[r2SCAN shifted to the HSE06 gap] MgP2 (Cmce): calculated excess of the optical onset over the energy gap = 0.56 eV, photon energy hν at the 10 per micron onset of direct absorption = 2.55 eV, α_dir(589 nm) = 4.4 per μm, maximum theoretical PV efficiency for a 0.5-micrometer-thick absorber (direct absorption only) = 20.6 %
[r2SCAN] CuMg2TeO6 (P1, #1): elastic stiffness constant C11 = 280 GPa, elastic stiffness constant C12 = 119 GPa, elastic stiffness constant C13 = 96.3 GPa, elastic stiffness constant C22 = 232 GPa, elastic stiffness constant C23 = 83.6 GPa, elastic stiffness constant C33 = 251 GPa
[r2SCAN] ordered RuGa0.5Al0.5 (Fm-3m, #225): Ru-4d N(EF) per eV per Ru atom = 1.43, Ga-4s N(EF) per eV per Ga atom = 0.010, Ga-4p N(EF) per eV per Ga atom = 0.15, Al-3p N(EF) per eV per Al atom = 0.14
[r2SCAN+rVV10] Y2GeTe (R-3m, #166): Y-4d N(EF) per eV per Y atom = 0.12, Ge-4s N(EF) per eV per Ge atom = 0.00, Ge-4p N(EF) per eV per Ge atom = 0.11, Te-5s N(EF) per eV per Te atom = 0.00, Te-5p N(EF) per eV per Te atom = 0.051
[r2SCAN] Sr2RhSi3 (Fmmm): K0 = 68 GPa
[r2SCAN+U] NaHf2VF11 (C2/m, #12): Bader partial charge averaged over Na sites = 0.92 e, Bader partial charge averaged over Hf sites = 2.93 e, Bader partial charge averaged over V sites = 1.67 e, Bader partial charge averaged over F sites = -0.77 e
[r2SCAN] WFe4Pt (F-43m, #216): N(EF) including spin-orbit coupling = 0.79 per eV per atom, binding energy per atom relative to free atoms (SOC included) = 5.18 eV/atom
[r2SCAN] MnRh5Se8 (F-43m, #216): mean combined spin moment of each Mn atom and the polarization it induces = 4.14 Bohr magnetons
[r2SCAN] LaNbPt2Sn2 (Pmn21, #31): electron density-of-states effective mass = 1.8 mₑ, Nc at room temperature = 6.1e+19 cm⁻³, energy separation to the next conduction band = 0.00 eV, hole mass = 0.77 mₑ, density-of-states mass md* for holes = 1.5 mₑ, 300 K effective density of valence-band states NV = 4.4e+19 cm⁻³
[r2SCAN+U] Cs2RbNpF8 (I-4m2, #119): electric field gradient Vzz at Rb = -2.01 ×10²¹ V/m², quadrupole asymmetry parameter for rubidium = 0.07, size of the Rb NMR quadrupolar coupling CQ = 6.49 MHz, maximum rubidium nuclear quadrupole resonance (NQR) frequency = 3.25 MHz, electric field gradient Vzz at F = 7.09 ×10²¹ V/m², quadrupole asymmetry parameter for fluorine = 0.22
[r2SCAN] Pt8In2Sb (P4/mmm): calculated band gap = 0.0 eV
[r2SCAN] BaEu2ZnO5 (Pnma, #62): Bader partial charge averaged over Ba sites = 1.55 e, Bader partial charge averaged over Eu sites = 2.02 e, Bader partial charge averaged over Zn sites = 1.24 e, Bader partial charge averaged over O sites = -1.37 e
[r2SCAN] CuAuF6 (R-3, #148): dE_g/dP = 64.9 meV/GPa, calculated volume deformation potential of the band gap aV = -1.31 eV, calculated slope of the minimum direct gap vs. ln(V/V0) = -0.37 eV, d ln μ/d ln V of the magnetic moment μ = -0.95, B = 20.3 GPa
[r2SCAN] Ca2SiS4 (P21/m, #11): E_f = -1.7 eV/atom
[r2SCAN+U] ZnPuO4 (Pnc2, #30): closest Pu–O contact distance = 1.85 Å, closest Zn–O contact distance = 1.95 Å
[r2SCAN] Sr2PdRhN2 (Pmmm, #47): mean Bader atomic volume of strontium = 17.7 Å3, mean Bader atomic volume of palladium = 24.1 Å3, mean Bader atomic volume of rhodium = 25.0 Å3, mean Bader atomic volume of nitrogen = 13.5 Å3
[r2SCAN+U] BaLuCuFeO5 (P4mm, #99): Bader partial charge averaged over Ba sites = 1.57 e, Bader partial charge averaged over Lu sites = 2.23 e, Bader partial charge averaged over Cu sites = 1.10 e, Bader partial charge averaged over Fe sites = 1.79 e, Bader partial charge averaged over O sites = -1.34 e
[r2SCAN+U+rVV10] FeCrO2Br2 (Pmm2, #25): Fe 3d orbital occupancy per atom = 5.7, occupied Fe 3d band centre relative to the VBM = -6.56 eV, Cr 3d orbital occupancy per atom = 4.2, occupied Cr 3d band centre relative to the VBM = -2.64 eV, O 2p orbital occupancy per atom = 5.1, occupied O 2p band centre relative to the VBM = -4.07 eV
[r2SCAN] SrSn2Ge2 (P-3m1, #164): electric field gradient Vzz at Sr = 0.44 ×10²¹ V/m², quadrupole asymmetry parameter for strontium = 0.00, size of the Sr NMR quadrupolar coupling CQ = 3.27 MHz, maximum strontium nuclear quadrupole resonance (NQR) frequency = 0.545 MHz, electric field gradient Vzz at Sn = -4.81 ×10²¹ V/m², quadrupole asymmetry parameter for tin = 0.00
[r2SCAN] Na5SnP3 (P21/c, #14): elastic stiffness constant C44 = 17.3 GPa, elastic stiffness constant C55 = 16.7 GPa, elastic stiffness constant C66 = 22.2 GPa, elastic stiffness constant C15 = -1.5 GPa, elastic stiffness constant C25 = 1.9 GPa, elastic stiffness constant C35 = 2.1 GPa
[r2SCAN] Sc4NBrCl4 (C2/m): size of the Br NMR quadrupolar coupling CQ = 147 MHz, maximum bromine nuclear quadrupole resonance (NQR) frequency = 84.2 MHz
[r2SCAN+rVV10] RbInCl2F2 (P4/mmm, #123): E_f = -2.4 eV/atom
[r2SCAN] Ti5TaIr2 (P-4m2, #115): closest Ti–Ta contact distance = 2.50 Å, shortest Ti–Ti bond length = 2.51 Å, closest Ti–Ir contact distance = 2.80 Å
[r2SCAN] Ag5Sb (C2/m): average volume per atom = 19 Å³/atom